First-principles data

r2SCAN predicts that PdY$_3$Si$_2$ in Pnma, #62 has an avg. Bader charge (Y) of 1.61 e, an avg. Bader charge (Pd) of -1.43 e and an avg. Bader charge (Si) of -1.69 e.

r2SCAN predicts that Ru$_5$La$_2$Si$_4$ in Fmmm, #69 has an avg. Bader charge (La) of 1.59 e, an avg. Bader charge (Ru) of -1.10 e and an avg. Bader charge (Si) of 0.58 e.

r2SCAN predicts that RuV$_2$Ti$_2$ in I4/mmm, #139 has an avg. Bader charge (Ti) of 1.14 e, an avg. Bader charge (V) of -0.27 e and an avg. Bader charge (Ru) of -1.74 e.

r2SCAN+rVV10 gives Al$_3$InSb$_4$ in P-43m, #215 an avg. Bader charge (In) of 0.51 e, an avg. Bader charge (Al) of 1.80 e and an avg. Bader charge (Sb) of -1.47 e.

r2SCAN+rVV10 predicts that BiLa$_2$S in R-3m, #166 has an avg. Bader charge (La) of 1.55 e, an avg. Bader charge (Bi) of -1.57 e and an avg. Bader charge (S) of -1.54 e.

r2SCAN predicts that Cs2AgClF8 in Immm has an avg. Bader charge (Cs) of 0.95 e, an avg. Bader charge (Ag) of 1.50 e, an avg. Bader charge (Cl) of 1.23 e and an avg. Bader charge (F) of -0.58 e.

r2SCAN gives UO$_8$I$_2$ in P2$_1$/c, #14 an avg. Bader charge (U) of 3.10 e, an avg. Bader charge (I) of 2.77 e and an avg. Bader charge (O) of -1.08 e.

r2SCAN+rVV10 predicts that C$_{10}$H$_{18}$Cl$_4$CoN$_2$O$_2$ in P-1, #2 has an avg. Bader charge (N) of -1.11 e, an avg. Bader charge (H) of 0.25 e, an avg. Bader charge (Co) of 1.16 e, an avg. Bader charge (C) of 0.18 e, an avg. Bader charge (O) of -1.21 e and an avg. Bader charge (Cl) of -0.69 e.

r2SCAN+rVV10 predicts that Bi$_2$InBa$_2$ in Cmc2$_1$, #36 has an avg. Bader charge (Ba) of 1.27 e, an avg. Bader charge (In) of 0.00 e and an avg. Bader charge (Bi) of -1.27 e.

r2SCAN gives Au$_2$Pd$_6$Mg in C2/m, #12 an avg. Bader charge (Mg) of 1.63 e, an avg. Bader charge (Pd) of -0.14 e and an avg. Bader charge (Au) of -0.41 e.

r2SCAN predicts that Pt$_2$Ni$_2$GeSi in P4mm, #99 has an avg. Bader charge (Ni) of -0.11 e, an avg. Bader charge (Pt) of -0.60 e, an avg. Bader charge (Ge) of 0.42 e and an avg. Bader charge (Si) of 1.00 e.

r2SCAN gives Mn$_4$ZnN$_3$ in P6$_3$/mmc, #194 an avg. Bader charge (Zn) of -0.31 e, an avg. Bader charge (Mn) of 1.24 e and an avg. Bader charge (N) of -1.55 e.

r2SCAN gives SnCuSm in P6$_3$/mmc, #194 an avg. Bader charge (Sm) of 1.53 e, an avg. Bader charge (Cu) of -0.51 e and an avg. Bader charge (Sn) of -1.02 e.

r2SCAN predicts that Zn$_4$Rh$_2$Mg$_3$ in C2/m, #12 has an avg. Bader charge (Mg) of 1.56 e, an avg. Bader charge (Rh) of -1.61 e and an avg. Bader charge (Zn) of -0.37 e.

r2SCAN gives Ga$_2$Ca in P6$_3$/mmc, #194 an avg. Bader charge (Ca) of 1.33 e and an avg. Bader charge (Ga) of -0.66 e.

r2SCAN predicts that ScZrFeIr in F-43m has an avg. Bader charge (Sc) of 1.53 e, an avg. Bader charge (Zr) of 1.51 e, an avg. Bader charge (Fe) of -0.74 e and an avg. Bader charge (Ir) of -2.30 e.

r2SCAN+rVV10 predicts that Cu$_4$SrBa$_3$ in P3m1, #156 has an avg. Bader charge (Ba) of 0.78 e, an avg. Bader charge (Sr) of 0.83 e and an avg. Bader charge (Cu) of -0.79 e.

r2SCAN gives BaY2GeN4 in Cmcm an avg. Bader charge (Ba) of 1.41 e, an avg. Bader charge (Y) of 2.02 e, an avg. Bader charge (Ge) of 1.81 e and an avg. Bader charge (N) of -1.81 e.

r2SCAN gives Sn$_3$MgBa$_3$ in C2/m, #12 an avg. Bader charge (Ba) of 1.18 e, an avg. Bader charge (Mg) of 1.30 e and an avg. Bader charge (Sn) of -1.61 e.

r2SCAN+rVV10 gives C$_2$H$_7$NS in Cc, #9 an avg. Bader charge (C) of 0.12 e, an avg. Bader charge (H) of 0.22 e, an avg. Bader charge (N) of -1.17 e and an avg. Bader charge (S) of -0.61 e.

r2SCAN predicts that Sn$_4$RhNi in I4/mcm, #140 has an avg. Bader charge (Ni) of -0.22 e, an avg. Bader charge (Rh) of -0.87 e and an avg. Bader charge (Sn) of 0.27 e.

r2SCAN+U gives Cu4W3MoO16 in P1 an avg. Bader charge (Cu) of 1.33 e, an avg. Bader charge (W) of 3.17 e, an avg. Bader charge (Mo) of 2.88 e and an avg. Bader charge (O) of -1.11 e.

r2SCAN gives Au$_6$Ag$_2$Pt in C2/m, #12 an avg. Bader charge (Pt) of -0.17 e, an avg. Bader charge (Ag) of 0.29 e and an avg. Bader charge (Au) of -0.07 e.

r2SCAN gives Nb$_3$Sb$_2$Te$_5$ in I-43m, #217 an avg. Bader charge (Nb) of 1.08 e, an avg. Bader charge (Sb) of -0.17 e and an avg. Bader charge (Te) of -0.58 e.

r2SCAN gives Zn$_3$CuTa$_2$ in P6$_3$/mmc, #194 an avg. Bader charge (Ta) of 0.66 e, an avg. Bader charge (Cu) of -0.52 e and an avg. Bader charge (Zn) of -0.27 e.

r2SCAN gives Fe4Rh2Pd3 in P-3m1 an avg. Bader charge (Fe) of 0.69 e, an avg. Bader charge (Rh) of -0.57 e and an avg. Bader charge (Pd) of -0.53 e.

r2SCAN+rVV10 predicts that C$_{30}$H$_{22}$ in P-1, #2 has an avg. Bader charge (C) of -0.04 e and an avg. Bader charge (H) of 0.05 e.

r2SCAN gives Rb2ZnSi3O8 in P1 an avg. Bader charge (Rb) of 0.89 e, an avg. Bader charge (Zn) of 1.36 e, an avg. Bader charge (Si) of 3.33 e and an avg. Bader charge (O) of -1.64 e.

r2SCAN+U predicts that CoCaSi$_4$O$_{10}$ in Ccce, #68 has an avg. Bader charge (Ca) of 1.66 e, an avg. Bader charge (Co) of 1.42 e, an avg. Bader charge (Si) of 3.35 e and an avg. Bader charge (O) of -1.65 e.

r2SCAN+rVV10 gives C6H7N3 in P21/c an avg. Bader charge (C) of 0.56 e, an avg. Bader charge (H) of 0.08 e and an avg. Bader charge (N) of -1.31 e.

r2SCAN gives Sn$_2$InPd$_2$RhY$_3$ in Amm2, #38 an avg. Bader charge (Y) of 1.69 e, an avg. Bader charge (Rh) of -1.22 e, an avg. Bader charge (Pd) of -1.49 e, an avg. Bader charge (In) of -0.25 e and an avg. Bader charge (Sn) of -0.31 e.

r2SCAN+rVV10 gives GeSe in R-3m, #166 an avg. Bader charge (Ge) of 0.57 e and an avg. Bader charge (Se) of -0.57 e.